At the PBEsol level, 4-atom Nb cluster on the Mo(110) surface (most stable structure located, not reacted with the substrate) (remark: the same calculation in r2SCAN+rVV10 missed its lab check; the program warned about an electronic state) shows a cluster binding energy per atom with respect to atoms in vacuum (> 0 if bound) of 7.45 eV.

According to PBEsol, a 4-atom Sn cluster on Si(100)-(2×1), with one H on each dimer atom (lowest form found, unreacted with the surface) (remark: the same calculation in r2SCAN+rVV10 missed its lab check; rests on an intact structure that is metastable against reacting with the surface; the program warned about an electronic state) has a cluster binding energy per atom with respect to atoms in vacuum (> 0 if bound) of 2.65 eV.

According to r²SCAN+rVV10, Co_4/β-Si$_3$N$_4$(10$\bar{1}$0) with surface NH$_2$ and NH densities of 4.5 and 4.5 nm⁻², respectively (most stable structure located, not reacted with the substrate) (remark: this method missed its lab check; an atom lies within the surface) has a cluster binding energy per atom with respect to atoms in vacuum (> 0 if bound) of 2.65 eV and a fragmentation energy into adsorbed clusters of 2 and 2 atoms of 2.26 eV.

According to rev-vdW-DF2, a cluster of 5 bismuth atoms on an octahedrally coordinated (1T) SnS$_2$ monolayer (most stable structure located, not reacted with the substrate) (remark: the same calculation in r2SCAN+rVV10 missed its lab check) has a cluster binding energy per atom with respect to atoms in vacuum (> 0 if bound) of 2.46 eV and a fragmentation energy into adsorbed clusters of 3 and 2 atoms of 1.76 eV.

At the rev-vdW-DF2 level, a 6-atom Sb cluster on bare Ge(100), with buckled dimers (p(2×2)) (lowest form found, unreacted with the surface) (remark: the same calculation in r2SCAN+rVV10 missed its lab check) shows a cluster binding energy per atom with respect to atoms in vacuum (> 0 if bound) of 3.23 eV, a fragmentation energy into adsorbed clusters of 4 and 2 atoms of 0.17 eV and a fragmentation energy into adsorbed clusters of 3 and 3 atoms of 1.20 eV.

At the PBEsol level, a 3-atom Bi cluster on a free monolayer of MoS2, with one top S in 16 missing (lowest form found, unreacted with the surface) (remark: the same calculation in r2SCAN+rVV10 missed its lab check) shows a cluster binding energy per atom with respect to atoms in vacuum (> 0 if bound) of 2.46 eV.

According to rev-vdW-DF2, a 2-atom nickel cluster adsorbed on the hydrogen-passivated 4H-SiC(0001) surface (one H per outermost Si) (energetically lowest form found, including reactive binding to the surface) (remark: the same calculation in r2SCAN+rVV10 missed its lab check; it reacts with the surface, and a lower structure may well be missing; the program warned about an electronic state) has a cluster binding energy per atom with respect to atoms in vacuum (> 0 if bound) of 3.33 eV.

At the PBEsol level, a 2-atom Nb cluster on TiN(111) capped by 1 ML F occupying the N sites of the following layer (energetically lowest form found, including reactive binding to the surface) (remark: the same calculation in r2SCAN+rVV10 missed its lab check; it reacts with the surface, and a lower structure may well be missing; the program warned about an electronic state; an idealized termination) shows a cluster binding energy per atom with respect to atoms in vacuum (> 0 if bound) of 4.70 eV.

According to rev-vdW-DF2, niobium cluster (n = 6) on a monolayer MoTe$_2$ support (most stable structure located, not reacted with the substrate) (remark: the same calculation in r2SCAN+rVV10 missed its lab check; the program warned about an electronic state) has a cluster binding energy per atom with respect to atoms in vacuum (> 0 if bound) of 5.03 eV.

According to rev-vdW-DF2, a 5-atom Nb cluster on bare GaN(10-10) (lowest form found, unreacted with the surface) (remark: the same calculation in r2SCAN+rVV10 missed its lab check; a larger cell may hold a lower, longer shape; the program warned about an electronic state) has a cluster binding energy per atom with respect to atoms in vacuum (> 0 if bound) of 5.91 eV.

At the HSE06+D3(BJ)//r²SCAN+rVV10 level, a cluster of 2 Sn atoms on pristine, unpassivated wurtzite ZnO(10$\bar{1}$0) (most stable structure located, not reacted with the substrate) (remark: the same calculation in r2SCAN+rVV10 missed its lab check) shows a cluster binding energy per atom with respect to atoms in vacuum (> 0 if bound) of 2.89 eV.

According to rev-vdW-DF2, a 2-atom Sn cluster on α-cristobalite SiO2(101) with 2.4 OSiMe3 and 2.4 OH per nm² (lowest form found, unreacted with the surface) (remark: the same calculation in r2SCAN+rVV10 missed its lab check; may include a change of the surface itself; an atom lies within the surface; the program warned about an electronic state) has a cluster binding energy per atom with respect to atoms in vacuum (> 0 if bound) of 1.57 eV.